Calculated properties

Formula & Symmetry & System & Functional & Remark & Result \\
\hline
Ta$_5$GeB$_2$ & No. 140 & geometry optimized at the r²SCAN level & r2SCAN + spin-orbit coupling + Boltzmann transport with a constant mean free path & the same calculation in r2SCAN missed its lab check & apparent carrier density from the size of the mean Hall coefficient at 295 K 1.25 ×10²² cm⁻³; Hall mobility at 295 K per nm of mean free path 2.46 cm²/(V s) \\
TiBe$_{12}$ (titanium beryllide) & No. 139 & geometry optimized at the r²SCAN level & PBEsol + Boltzmann transport with a constant mean free path & the same calculation in r2SCAN missed its lab check; so anisotropic that a polycrystal's value can lie far from the mean & apparent carrier density from the size of the mean Hall coefficient at 295 K 2.19 ×10²² cm⁻³; Hall mobility at 295 K per nm of mean free path 2.33 cm²/(V s) \\
LiPt$_2$ & No. 227 & geometry optimized at the r²SCAN level & PBEsol + Boltzmann transport with a constant mean free path & the same calculation in r2SCAN missed its lab check & apparent carrier density from the size of the mean Hall coefficient at 295 K 3.75 ×10²² cm⁻³; Hall mobility at 295 K per nm of mean free path 1.32 cm²/(V s) \\
SrPdSi & P213 & r2SCAN structure & r2SCAN + spin-orbit coupling + Boltzmann transport with a constant mean free path & the same calculation in r2SCAN missed its lab check & apparent carrier density from the size of the mean Hall coefficient at 295 K 0.544 ×10²² cm⁻³; Hall mobility at 295 K per nm of mean free path 2.77 cm²/(V s) \\
YRu2Ge2 & I4/mmm & r2SCAN structure & HSE06 + Boltzmann transport with a constant mean free path & the same calculation in r2SCAN missed its lab check & apparent carrier density from the size of the mean Hall coefficient at 295 K 3.66 ×10²² cm⁻³; Hall mobility at 295 K per nm of mean free path 1.08 cm²/(V s) \\
skutterudite LaOs$_4$P$_{12}$ & - & geometry optimized at the r²SCAN level & HSE06 + Boltzmann transport with a constant mean free path & the same calculation in r2SCAN missed its lab check & apparent carrier density from the size of the mean Hall coefficient at 295 K 0.720 ×10²² cm⁻³; Hall mobility at 295 K per nm of mean free path 1.93 cm²/(V s) \\
Lu$_4$Ru$_7$Ge$_6$ & No. 229 & geometry optimized at the r²SCAN level & HSE06 + Boltzmann transport with a constant mean free path & the same calculation in r2SCAN missed its lab check; the mean Hall coefficient's sign depends on the scattering that is assumed & apparent carrier density from the size of the mean Hall coefficient at 295 K 0.840 ×10²² cm⁻³; Hall mobility at 295 K per nm of mean free path 3.05 cm²/(V s) \\
Ca2Cu6P5 & I4/mmm & r2SCAN structure & HSE06 + Boltzmann transport with a constant mean free path & the same calculation in r2SCAN missed its lab check & apparent carrier density from the size of the mean Hall coefficient at 295 K 0.441 ×10²² cm⁻³; Hall mobility at 295 K per nm of mean free path 4.06 cm²/(V s) \\
cubic zirconium monophosphide & - & geometry optimized at the r²SCAN level & r2SCAN + spin-orbit coupling + Boltzmann transport with a constant mean free path & the same calculation in r2SCAN missed its lab check & apparent carrier density from the size of the mean Hall coefficient at 295 K 3.38 ×10²² cm⁻³; Hall mobility at 295 K per nm of mean free path 1.94 cm²/(V s) \\
CrB-type YGe & Cmcm & r2SCAN structure, axes c < a < b & PBEsol + Boltzmann transport with a constant mean free path & the same calculation in r2SCAN missed its lab check; so anisotropic that a polycrystal's value can lie far from the mean & apparent carrier density from the size of the mean Hall coefficient at 295 K 3.58 ×10²² cm⁻³; Hall mobility at 295 K per nm of mean free path 0.965 cm²/(V s) \\
AgAuCd$_2$ & No. 225 & geometry optimized at the r²SCAN level & r2SCAN + Boltzmann transport with a constant mean free path & this method missed its lab check; the lattice has imaginary phonons at 295 K in one or more functionals & apparent carrier density from the size of the mean Hall coefficient at 295 K 11.4 ×10²² cm⁻³; Hall mobility at 295 K per nm of mean free path 0.570 cm²/(V s) \\
Cr3Si-type Nb$_3$Sb & - & geometry optimized at the r²SCAN level & r2SCAN + spin-orbit coupling + Boltzmann transport with a constant mean free path & the same calculation in r2SCAN missed its lab check; the mean Hall coefficient's sign depends on the scattering that is assumed & apparent carrier density from the size of the mean Hall coefficient at 295 K 1.17 ×10²² cm⁻³; Hall mobility at 295 K per nm of mean free path 1.59 cm²/(V s) \\
Y$_6$Pt$_{13}$Al$_4$ & No. 229 & geometry optimized at the r²SCAN level & LAK + Boltzmann transport with a constant mean free path & the same calculation in r2SCAN missed its lab check & apparent carrier density from the size of the mean Hall coefficient at 295 K 1.40 ×10²² cm⁻³; Hall mobility at 295 K per nm of mean free path 1.53 cm²/(V s) \\
MoCo$_2$B$_4$ & No. 71 & r2SCAN-optimized geometry with lattice parameters a < b < c & r2SCAN + spin-orbit coupling + Boltzmann transport with a constant mean free path & the same calculation in r2SCAN missed its lab check & apparent carrier density from the size of the mean Hall coefficient at 295 K 4.59 ×10²² cm⁻³; Hall mobility at 295 K per nm of mean free path 0.926 cm²/(V s) \\
ScRh$_3$B & No. 221 & geometry optimized at the r²SCAN level & r2SCAN + Boltzmann transport with a constant mean free path & this method missed its lab check & apparent carrier density from the size of the mean Hall coefficient at 295 K 5.12 ×10²² cm⁻³; Hall mobility at 295 K per nm of mean free path 0.987 cm²/(V s) \\
Na$_2$Li$_5$Sn$_4$ & No. 166 & geometry optimized at the r²SCAN level & LAK + Boltzmann transport with a constant mean free path & the same calculation in r2SCAN missed its lab check; so anisotropic that a polycrystal's value can lie far from the mean; numerically unsure, as it hardly conducts in one direction & apparent carrier density from the size of the mean Hall coefficient at 295 K 1.64 ×10²² cm⁻³ \\